First-principles data

With a calculation of effective masses (r2SCAN on HSE06's structure, without spin-orbit coupling), we obtain for Sn₂Th₂N₂S₃ (space group R3̄m) a m_h* along the lightest direction of 0.38 m_0, a hole effective mass in the heaviest direction of 0.38 m_0, an energy separation to the next band at the valence band maximum of 1.89 eV, a minimum CB to CB+1 separation ΔE_min around the CBM of 0.37 eV and a smallest energy separation to the next band among states near the valence band maximum of 1.54 eV.

Calculations on Sn₂P₂Se₆ (space group R3̄) with a calculation of effective masses (r2SCAN on HSE06+D3's structure, without spin-orbit coupling) yield a m_h* along the lightest direction of 0.41 m_0, a hole effective mass in the heaviest direction of 0.90 m_0, an energy separation to the next band at the valence band maximum of 0.67 eV, a minimum CB to CB+1 separation ΔE_min around the CBM of 0.98 eV, a smallest energy separation to the next band among states near the valence band maximum of 0.42 eV and an abs(E_c↑ − E_c↓) of 0.00 eV.

With a calculation of effective masses (r2SCAN on HSE06's structure, without spin-orbit coupling), we obtain for BeCuGe₂SiAs₅ (space group P1) a m_h* along the lightest direction of 0.12 m_0, a hole effective mass in the heaviest direction of 2.13 m_0, an energy separation to the next band at the valence band maximum of 0.13 eV, a minimum CB to CB+1 separation ΔE_min around the CBM of 0.38 eV, a smallest energy separation to the next band among states near the valence band maximum of 0.05 eV and a direction-averaged effective mass of electrons or holes, whichever is heavier (r2SCAN) of 0.25 m_0.

With a calculation of effective masses (r2SCAN on HSE06's structure, without spin-orbit coupling), we obtain for Cu₃LuSe₂I₂ (space group R3m) a m_h* along the lightest direction of 0.856 m_0, a hole effective mass in the heaviest direction of 6.106 m_0 and an energy separation to the next band at the valence band maximum of 0.00 eV.

With a calculation of effective masses (r2SCAN on HSE06's structure, without spin-orbit coupling), we obtain for pyrite-type CdS₂ a m_h* along the lightest direction of 0.58 m_0, a hole effective mass in the heaviest direction of 0.58 m_0, an energy separation to the next band at the valence band maximum of 0.00 eV, a minimum CB to CB+1 separation ΔE_min around the CBM of 0.67 eV and a minimum vertical separation between the two highest valence bands near the VBM (r2SCAN) of 0.00 eV.

With a calculation of effective masses (r2SCAN on HSE06's structure, without spin-orbit coupling), we obtain for ZnInPS (space group Pmn21) a m_h* along the lightest direction of 0.17 m_0, a hole effective mass in the heaviest direction of 2.73 m_0, an energy separation to the next band at the valence band maximum of 0.43 eV, a minimum CB to CB+1 separation ΔE_min around the CBM of 0.50 eV, a smallest energy separation to the next band among states near the valence band maximum of 0.36 eV and a direction-averaged effective mass of electrons or holes, whichever is heavier (r2SCAN) of 0.42 m_0.

Calculations on LuZn3N3 (space group P63/mmc) with a calculation of effective masses (r2SCAN on HSE06's structure, without spin-orbit coupling) yield a m_h* along the lightest direction of 0.60 m_0, a hole effective mass in the heaviest direction of 3.31 m_0, an energy separation to the next band at the valence band maximum of 0.00 eV, a minimum CB to CB+1 separation ΔE_min around the CBM of 1.10 eV, a smallest energy separation to the next band among states near the valence band maximum of 0.00 eV and a direction-averaged effective mass of electrons or holes, whichever is heavier (r2SCAN) of 0.83 m_0.

Calculations on Ge₂Te₃I₄ (space group R3̄m) with r2SCAN+D4 yield a m_h* along the lightest direction of 0.59 m_0, an energy separation to the next band at the valence band maximum of 0.61 eV and a mean conduction-band effective mass parallel to the layers of 0.16 m_0.

Calculations on ScCd₂AsO₆ (space group R3̄) with a calculation of effective masses (r2SCAN on HSE06's structure, without spin-orbit coupling) yield a m_h* along the lightest direction of 2.35 m_0, a hole effective mass in the heaviest direction of 2.84 m_0, an energy separation to the next band at the valence band maximum of 0.00 eV, a minimum CB to CB+1 separation ΔE_min around the CBM of 2.26 eV and a smallest energy separation to the next band among states near the valence band maximum of 0.00 eV.

With a calculation of effective masses (r2SCAN on HSE06's structure, without spin-orbit coupling), we obtain for NaTlO2 (space group R-3m) a m_h* along the lightest direction of 1.98 m_0, a hole effective mass in the heaviest direction of 9.82 m_0, an energy separation to the next band at the valence band maximum of 0.00 eV, a minimum CB to CB+1 separation ΔE_min around the CBM of 4.65 eV and a smallest energy separation to the next band among states near the valence band maximum of 0.00 eV.

Calculations on calcium gallium aluminum oxide (CaGaAlO₄) (space group P1) with a calculation of effective masses (r2SCAN on HSE06's structure, without spin-orbit coupling) yield a m_h* along the lightest direction of 5.87 m_0, a hole effective mass in the heaviest direction of 30.11 m_0, an energy separation to the next band at the valence band maximum of 0.19 eV, a minimum CB to CB+1 separation ΔE_min around the CBM of 2.03 eV and a smallest energy separation to the next band among states near the valence band maximum of 0.06 eV.

With a calculation of effective masses (r2SCAN on HSE06's structure, without spin-orbit coupling), we obtain for K2HgO2 (space group I4/mmm) a m_h* along the lightest direction of 3.35 m_0, an energy separation to the next band at the valence band maximum of 0.00 eV, a minimum CB to CB+1 separation ΔE_min around the CBM of 1.82 eV and a smallest energy separation to the next band among states near the valence band maximum of 0.00 eV.

With a calculation of effective masses (r2SCAN on HSE06's structure, without spin-orbit coupling), we obtain for Ruddlesden-Popper Ba2SnO4 (space group I4/mmm) a m_h* along the lightest direction of 1.66 m_0, a hole effective mass in the heaviest direction of 2.61 m_0, an energy separation to the next band at the valence band maximum of 0.72 eV, a minimum CB to CB+1 separation ΔE_min around the CBM of 1.06 eV, a smallest energy separation to the next band among states near the valence band maximum of 0.15 eV and an abs(E_c↑ − E_c↓) of 0.00 eV.

Calculations on GaSeBr (space group Pmn2₁) with a calculation of effective masses (r2SCAN on HSE06+D3's structure, without spin-orbit coupling) yield a m_h* along the lightest direction of 0.50 m_0, an energy separation to the next band at the valence band maximum of 0.18 eV, a minimum CB to CB+1 separation ΔE_min around the CBM of 0.50 eV and a smallest energy separation to the next band among states near the valence band maximum of 0.13 eV.

With a calculation of effective masses (r2SCAN on HSE06's structure, without spin-orbit coupling), we obtain for thallium radium niobium oxide (TlRa₂NbO₆) (space group Fm3̄m) a m_h* along the lightest direction of 0.83 m_0, a hole effective mass in the heaviest direction of 0.83 m_0, an energy separation to the next band at the valence band maximum of 0.39 eV, a minimum CB to CB+1 separation ΔE_min around the CBM of 1.49 eV and a smallest energy separation to the next band among states near the valence band maximum of 0.00 eV.

With a calculation of effective masses (r2SCAN on HSE06's structure, without spin-orbit coupling), we obtain for α-AgSbS₂ (space group C2/c) a m_h* along the lightest direction of 1.19 m_0, a hole effective mass in the heaviest direction of 2.42 m_0, an energy separation to the next band at the valence band maximum of 0.29 eV, a minimum CB to CB+1 separation ΔE_min around the CBM of 0.21 eV, a smallest energy separation to the next band among states near the valence band maximum of 0.07 eV and a direction-averaged effective mass of electrons or holes, whichever is heavier (r2SCAN) of 1.53 m_0.

Calculations on yttrium zirconium tantalum oxide (YZrTaO₆) (space group Cc) with r²SCAN yield a m_h* along the lightest direction of 0.68 m_0, a valence-band DOS effective mass of 4.13 m_0, an energy separation to the next band at the valence band maximum of 0.40 eV, a smallest energy separation to the next band among states near the valence band maximum of 0.27 eV and a depth of the highest opposite-spin valence state below the valence band maximum of 0.00 eV.

With a calculation of effective masses (r2SCAN on HSE06's structure, without spin-orbit coupling), we obtain for M'-TaYO₄ (space group P2/c) a m_h* along the lightest direction of 1.41 m_0, a hole effective mass in the heaviest direction of 5.63 m_0, an energy separation to the next band at the valence band maximum of 0.14 eV, a minimum CB to CB+1 separation ΔE_min around the CBM of 0.12 eV and a smallest energy separation to the next band among states near the valence band maximum of 0.08 eV.

Calculations on wolframite-type WMgO₄ with a calculation of effective masses (r2SCAN on HSE06's structure, without spin-orbit coupling) yield a m_h* along the lightest direction of 2.23 m_0, a hole effective mass in the heaviest direction of 5.17 m_0, an energy separation to the next band at the valence band maximum of 0.24 eV, a minimum CB to CB+1 separation ΔE_min around the CBM of 0.33 eV and a smallest energy separation to the next band among states near the valence band maximum of 0.00 eV.

Calculations on barium yttrium silver telluride (BaYAgTe₃) (space group Cmcm) with a calculation of effective masses (r2SCAN on HSE06+D3's structure, without spin-orbit coupling) yield a m_h* along the lightest direction of 0.22 m_0, a hole effective mass in the heaviest direction of 0.65 m_0, an energy separation to the next band at the valence band maximum of 0.10 eV, a minimum CB to CB+1 separation ΔE_min around the CBM of 0.21 eV, a smallest energy separation to the next band among states near the valence band maximum of 0.04 eV and a direction-averaged effective mass of electrons or holes, whichever is heavier (r2SCAN) of 0.61 m_0.

Calculations on tin sulfide (SnS₂) (space group Pmmn) with a calculation of effective masses (r2SCAN on HSE06+D3's structure, without spin-orbit coupling) yield a m_h* along the lightest direction of 0.44 m_0, an energy separation to the next band at the valence band maximum of 0.00 eV, a minimum CB to CB+1 separation ΔE_min around the CBM of 0.00 eV, a smallest energy separation to the next band among states near the valence band maximum of 0.00 eV, an abs(E_c↑ − E_c↓) of 0.00 eV and a depth of the highest opposite-spin valence state below the valence band maximum of 0.00 eV.

With a calculation of effective masses (r2SCAN on HSE06's structure, without spin-orbit coupling), we obtain for cubic spinel Zn₂GeO₄ (space group Fd3̄m) a m_h* along the lightest direction of 2.29 m_0, a hole effective mass in the heaviest direction of 2.29 m_0, an energy separation to the next band at the valence band maximum of 0.00 eV, a minimum CB to CB+1 separation ΔE_min around the CBM of 1.92 eV, a smallest energy separation to the next band among states near the valence band maximum of 0.00 eV and an abs(E_c↑ − E_c↓) of 0.00 eV.

With a calculation of effective masses (r2SCAN on HSE06's structure, without spin-orbit coupling), we obtain for SnZnCu₂Se₃S (space group P1) a m_h* along the lightest direction of 0.44 m_0, a hole effective mass in the heaviest direction of 1.30 m_0, an energy separation to the next band at the valence band maximum of 0.07 eV, a minimum CB to CB+1 separation ΔE_min around the CBM of 1.69 eV, a smallest energy separation to the next band among states near the valence band maximum of 0.01 eV and a direction-averaged effective mass of electrons or holes, whichever is heavier (r2SCAN) of 0.71 m_0.

With a calculation of effective masses (r2SCAN on HSE06's structure, without spin-orbit coupling), we obtain for monoclinic Cu₂GeS₃ a m_h* along the lightest direction of 0.35 m_0, a hole effective mass in the heaviest direction of 3.19 m_0, an energy separation to the next band at the valence band maximum of 0.10 eV, a minimum CB to CB+1 separation ΔE_min around the CBM of 0.69 eV, a smallest energy separation to the next band among states near the valence band maximum of 0.04 eV and a m*_max (electrons and holes, all directions, r²SCAN) of 3.19 m_0.